Computed values

## twofold-coordinated N with a dangling bond (bonded to two Si) near the Si2N2O/Si(001) interface, 4.7 Å into the amorphous Si2N2O from interface 2, total charge 0, reaction: N• + H2 → N-H + H
LC-ωPBE results
remark: one path at one site in one model; the released atom ends up bonded, not free; not checked against measurements
activation energy of the reverse reaction: 1.16 eV

## amorphous Si3N4 with 4.3 NH2 and 4.3 NH per nm², etch step (*N)3Si(NH2) + HF(g) + HF(g) → (*N)3SiF + HF(g) + NH3(g) (HF replacing NH2, with a second HF as the proton's relay), at the Si that starts bonded to N at 1.72, N at 1.75, N at 1.77 and N at 1.77 Å, whose 1.72 Å bond breaks, 1.16 nm² cell
rev-vdW-DF2//r2SCAN+rVV10 results
remark: r2SCAN+rVV10 missed its lab check on barriers; a higher saddle may lie on the way; its edge-sharing tetrahedra may be unusually reactive; one patch of a glass that a learned potential made; one site of one small amorphous model; the saddle covers only a later part of the step; the saddle covers only part of the step; the surface is metastable, as it has a lower form
backward barrier from the surface-bound products: 1.15 eV

## an O vacancy near the interface of orthorhombic HfO2(100) on amorphous SiO2, 1.8 Å into the orthorhombic HfO2 from interface 1, total charge 0, reaction: the O vacancy + H2 → 2 H on its cations
HISS results
remark: one path at one site in one model; an end point may not be fully relaxed; more than one step, with one saddle converged; the path dips below its end; not checked against measurements
activation energy of the reverse reaction: 1.82 eV

## O vacancy in the near-interface region of the SiO2/4H-SiC stack with polar interfaces, model 4, 5.1 Å into the amorphous SiO2 from interface 1, the Si face, (0001), of 4H-SiC against SiO2, total charge 0, reaction: Si-Si + a free H atom → Si• + H-Si, or a bridge of H
RPBE results
remark: one path at one site in one model; may include a change elsewhere in the stack; not checked against measurements
activation energy of the reverse reaction: 2.26 eV

## H-terminated InN(0001) apart from the reaction site, reaction AlCl3(g) + NH2* → NH(AlCl2)* + HCl(g) (exchange with a surface group; the two bonds swap partners) at a surface In atom, 75% H coverage of the top-layer atoms, H bonded to a neighbouring In, lateral cell area 1.30 nm²
RPBE//r2SCAN+rVV10 results
remark: not checked against measurements; a higher saddle may lie on the way; other bonds change too; the saddle covers only a later part of the step; the saddle covers only part of the step; the saddle may be that of another motion; the surface rearranged as it relaxed
reverse barrier relative to an intermediate state: 0.62 eV

## chlorinated m-HfO2(-111) with 9.2 Cl/nm², ligand transfer Cl* + HBr → Br* + HCl, which hands Br to a top Hf atom (originally bonded to 4 O and 3 Cl), in-plane supercell area: 1.31 nm2
rev-vdW-DF2//r2SCAN+rVV10 results
remark: r2SCAN+rVV10 missed its lab check on barriers; a far lower form of the product probably exists; a lower path may exist; includes the strain of a crowded layer
backward barrier from the adsorbed product state: 1.37 eV

## OH-covered a-Ta2O5 with 4.7 OH nm⁻², reaction O-Zr(NMe2)3* + H2O → O-Zr(NMe2)2(OH)* + HNMe2 (co-reactant's ligand exchange; following O-H* + Zr(NMe2)4 → O-Zr(NMe2)3* + HNMe2; the grafted Zr is bonded to two O and one OH of the surface), 1.27 nm² simulation cell
ωB97M-V//r2SCAN+rVV10 results
remark: r2SCAN+rVV10 missed its lab check on barriers; a higher saddle may lie on the way; one patch of a glass that a learned potential made; other bonds change too; the reference surface relaxed to a lower form; the starting fragment isn't quite the equation's
backward barrier from the adsorbed products: 2.02 eV
Ea,overall incl. desorption (largest energy increase from any state to a later one): 0.90 eV

## bare (110) surface of GaAs, etch step *GaF + HF(g) → *GaF-F + H (on 1 As) (HF splitting its H-F bond; once the site has reacted with 1 HF), lateral cell size: 1.35 nm²
rev-vdW-DF2//r2SCAN+rVV10 results
remark: not checked against measurements; a higher saddle may lie on the way; other bonds change too; the product isn't quite the equation's; the saddle covers only a later part of the step; the saddle covers only part of the step
activation energy of the reverse reaction: 0.47 eV

## Ru(10-10) with its terrace covered by 1.1 F per nm², etch step *RuF3 + *F → RuF4(g) (the Ru is an adatom, and takes F from the terrace), in-plane supercell area: 0.92 nm2
rev-vdW-DF2//r2SCAN+rVV10 results
remark: not checked against measurements; a higher saddle may lie on the way; its electronic state is in doubt; r2SCAN+rVV10's magnetism here may be an artefact
backward barrier from the adsorbed product state: 0.31 eV

## α-cristobalite SiO2(101) slab terminated with F at an areal density of 4.9 nm⁻², etch step (*O)2SiF2 + HF(g) + NH3(g) → (*O)SiF3 + *OH + NH3(g) (HF breaking the Si-O back bond, with NH3 as the proton's relay; once the site has reacted with 1 HF), lateral cell size: 1.63 nm²
RPBE//r2SCAN+rVV10 results
remark: r2SCAN+rVV10 missed its lab check on barriers; a barrierless path may exist; a higher saddle may lie on the way; the saddle covers only a later part of the step; the saddle covers only part of the step
backward barrier from the surface-bound products: 0.28 eV

## SiO2 on Si(001) (model 2), Si dangling bond (backed by three Si, a centre of the Pb family) near the interface, 1.2 Å into the Si from interface 2, total charge 0, reaction: Si-H + NH3 → Si-NH2 + H2
r2SCAN results
remark: one path at one site in one model; the bonds that change differ from those named; the products have a lower arrangement; not checked against measurements
activation energy of the reverse reaction: 0.59 eV
reaction energy, ΔE: 1.40 eV

## otherwise bare Ge(001)-(2×1), reaction NH2* → NH* + H* (decomposition of an adsorbed fragment; the group's H moves to a surface Ge atom that is two bonds from its site, and its N atom bonds to a surface Ge atom that is bonded to its site) at neighbouring atoms of two dimers in one row (Ge-NH2 and Ge-H), 2.56 nm² simulation cell
RPBE//r2SCAN+rVV10 results
remark: r2SCAN+rVV10 missed its lab check on barriers; a spin crossing wasn't calculated; a state with two lone dangling bonds may have a lower, spin-polarized form; its electronic state is in doubt; may be too high, as neighbouring dimers tilt alike at a saddle
reverse reaction barrier: 0.73 eV

## (100) surface of Si0.5Ge0.5 in the 2×1 reconstruction with one H at each end of every dimer, etch step (*Ge)2(*SiH)Ge• + IF5(g) → (*Ge)2(*SiH)GeF + IF4(g) (the dangling bond taking F from IF5), lateral cell size: 1.22 nm²
r2SCAN+rVV10 results
remark: this method missed its lab check on barriers; a barrierless path may exist; one random arrangement of the alloy; other bonds change too; semilocal DFT tends to lower or remove radicals' barriers
backward barrier from the surface-bound products: 2.26 eV
effective activation energy Ea,eff (largest rise from any state to any subsequent state, desorption included): 1.64 eV

## near-interface Si dangling bond with three Si back-bonds at HfO2/Si(001), 0.6 Å into the Si from interface 1, the upper (001) face of Si against HfO2, total charge 0, reaction: Si-H → bare Si + H on a nearby anion
r2SCAN results
remark: one path at one site in one model; the end is hardly a minimum; the same calculation in HSE06 missed its lab check
activation energy of the reverse reaction: 0.02 eV
reaction energy, ΔE: 0.92 eV

## hydroxylated anatase TiO2(001) (4.7 terminal OH nm⁻²), reaction O-H* + Sn(NMe2)4 → O-Sn(NMe2)3* + HNMe2 (first ligand exchange), 1.28 nm² simulation cell
r2SCAN+rVV10 results
remark: this method missed its lab check on barriers; a barrierless path may exist; a higher saddle may lie on the way; other bonds change too; the saddle covers only a later part of the step; the saddle covers only part of the step
backward barrier from the adsorbed products: 0.62 eV

## near-interface Ge dangling bond with three Ge back-bonds at SiO2/Ge(001), 1.1 Å into the Ge from interface 2, total charge +1, reaction: Ge-H → bare Ge + H in a nearby bond
r2SCAN results
remark: one path at one site in one model; the products have a lower arrangement; a carrier stays in the bands, so the reacting atoms have another charge; not checked against measurements
activation energy of the reverse reaction: 0.56 eV
reaction energy, ΔE: 1.32 eV

## bare (110) surface of In0.5Ga0.5As, etch step *InF + HF(g) → *InF-F + H (on 1 As) (HF splitting its H-F bond; once the site has reacted with 1 HF), lateral cell size: 1.46 nm²
r2SCAN+rVV10 results
remark: not checked against measurements; a higher saddle may lie on the way; other bonds change too; the alloy is an ordered stand-in; the product isn't quite the equation's; the saddle covers only a later part of the step; the saddle covers only part of the step
activation energy of the reverse reaction: 0.46 eV

## Si•(Si₂Ge) dangling bond near the SiO2/Si0.75Ge0.25(110) interface with the Si0.75Ge0.25 held to the Si in-plane lattice, 0.8 Å into the Si0.75Ge0.25 from interface 2, total charge +1, reaction: Si-H + H in a bond of the channel → bare Si + H2
HSE06 results
remark: one path at one site in one model; an end point may not be fully relaxed; more than one step, with one saddle converged; the path dips below its end; this method missed its lab check
activation energy of the reverse reaction: 0.50 eV

## Si(100)-(2×1) passivated with one Br per dimer atom (two per dimer), etch step (*Si)2SiBr2 + Br2(g) → (*Si)SiBr3 + *SiBr (Br2 breaking the Si-Si back bond; once the site has reacted with 1 Br2), in-plane supercell area: 1.18 nm2
HSE06-D3(BJ)//r2SCAN+rVV10 with a ωB97M-V cluster correction results
remark: r2SCAN+rVV10 missed its lab check on barriers; a higher saddle may lie on the way; a ligand bridges two atoms, which the equation doesn't show; a lower path may exist; includes the strain of a crowded layer; one ligand starts as a bridge to another atom; other bonds change too; the saddle covers only a later part of the step; the saddle covers only part of the step
Ea,rev: 2.59 eV

## bare (010) surface of β-Ga2O3, ligand transfer O* + NbF5 → O-NbF4* + F*, which hands F to a top Ga atom (originally bonded to 3 O), in-plane supercell area: 1.37 nm2
rev-vdW-DF2//r2SCAN+rVV10 results
remark: not checked against measurements; a higher saddle may lie on the way; includes a rearrangement of the surface; the saddle may be that of another motion; the surface is metastable, as it has a lower form
Ea,rev: 1.00 eV

## bare cubic TaN(100), distorted, reaction MoO2Cl* → MoO2* + Cl* (further dissociation; following MoO2Cl2 → MoO2Cl* + Cl*; the grafted Mo is bonded to one N and one Ta of the surface), 1.54 nm² simulation cell
r2SCAN+rVV10 results
remark: not checked against measurements; a higher saddle may lie on the way; its electronic state is in doubt; other bonds change too; the forward barrier counts from a state in which a bond has already changed; the ideal slab's distortion is peculiar to this cell; the saddle covers only a later part of the step; the saddle covers only part of the step; the saddle may be that of another motion; the starting surface has a lower form
reverse reaction barrier: 0.34 eV

## hydroxylated rutile SnO2(110), with 4.7 terminal OH and 4.7 bridging OH per nm², reaction O-H* + SiMe3(NMe2) → O-SiMe3* + HNMe2 (first ligand exchange), 1.29 nm² cell
rev-vdW-DF2//r2SCAN+rVV10 results
remark: r2SCAN+rVV10 missed its lab check on barriers; a barrierless path may exist; a higher saddle may lie on the way; a lower path may exist; sensitive to the slab's thickness; the saddle covers only a later part of the step; the saddle covers only part of the step
backward barrier from the adsorbed products: 0.83 eV

## bare (110) surface of GaSb, etch step *SbH2 + *SbH → *Sb + SbH3(g) (SbH3 forming from SbH2 and a neighbouring SbH; once the site has reacted with 3 HBr), lateral cell size: 1.58 nm²
r2SCAN+rVV10 results
remark: not checked against measurements; other bonds change too; the initial surface may have a lower form; the path doesn't form the gaseous product
backward barrier from the surface-bound products: 0.34 eV

## pristine amorphous Al2O3, etch step *AlBr + HBr(g) → *AlBr-Br + H (on 1 Br) (HBr splitting its H-Br bond; once the site has reacted with 1 HBr), Al site with starting neighbours O 1.71 Å, O 1.79 Å, O 1.82 Å, Br 2.27 Å, cell area 1.11 nm²
RPBE//r2SCAN+rVV10 results
remark: not checked against measurements; a lower path may exist; one patch of a glass that a learned potential made; other bonds change too; the product isn't quite the equation's
activation energy of the reverse reaction: 0.73 eV